First-principles data

La6Ge3I5 (C2/m) / r2SCAN+rVV10 / density of electronic states at ε_F 0.23 per eV per atom
hexagonal Ni3Ge (P6_3/mmc, hexagonal) / r²SCAN / density of electronic states at ε_F 0.52 per eV per atom
monoclinic W3O6(P2O7) (P2_1/m, monoclinic) / r2SCAN+U / density of electronic states at ε_F 0.021 per eV per atom
hexagonal Ti2Mn12P7 (P-6, hexagonal) / r²SCAN / density of electronic states at ε_F 0.58 per eV per atom
cubic Ni2CuAl (Fm-3m, cubic) / r²SCAN / density of electronic states at ε_F 0.52 per eV per atom
Ce3NiSi3 (Imm2) / r²SCAN / density of electronic states at ε_F 1.09 per eV per atom
tetragonal RuTaO4 (I4_1md, tetragonal) / r²SCAN / density of electronic states at ε_F 0.083 per eV per atom
SrMg2Ag4 (I4/mmm) / r²SCAN / density of electronic states at ε_F 0.38 per eV per atom
trigonal K3MnRe2O9 (P-3m1, trigonal) / r2SCAN+U / density of electronic states at ε_F 0.16 per eV per atom
trigonal VCrGaC (P-3m1, trigonal) / r²SCAN / density of electronic states at ε_F 0.51 per eV per atom
Na2CePaS4 (P2/m) / r²SCAN / density of electronic states at ε_F 0.32 per eV per atom
tetragonal HfTi2ZnN (P4/mmm, tetragonal) / r²SCAN / density of electronic states at ε_F 0.52 per eV per atom
CuVTe2 (P21/m) / r²SCAN / density of electronic states at ε_F 0.14 per eV per atom
cubic Sc3PtN (Pm-3m, cubic) / r²SCAN / density of electronic states at ε_F 0.60 per eV per atom
cubic TiNbWIr (F-43m, cubic) / r²SCAN / density of electronic states at ε_F 0.30 per eV per atom
tetragonal Y2Fe2Al (P4/mbm, tetragonal) / r²SCAN / density of electronic states at ε_F 0.63 per eV per atom